First-principles data

| Compound | Method | Quartet-to-doublet spin-state energy difference, E_doublet − E_quartet [kJ/mol] |
|---|---|---|
| gaseous Co(CH3N(CH3)NH)Cl | ωB97M-V//ωB97X-D3(BJ) | 30.4 |